DFT results

tetragonal ordered Sn₀.₁Si₀.₉ (I4̄), start: r²SCAN | G0W0 from r²SCAN | least direct gap by G0W0 from r2SCAN: 1.86 eV | excess of the least direct gap over the band gap by G0W0 from r2SCAN: 0.61 eV